First-principles data

| crystal | space group | theory | remark | alloy formation enthalpy from the I-42m parent compounds MgTl₂SnS₄ and MgIn₂SnS₄ [meV per atom] |
|---|---|---|---|---|
| MgTlInSnS4 | I222 | PET-OMAD-S (machine-learned potential) | doubtful: the cell and its end members may not have kept one structure | 1.417 |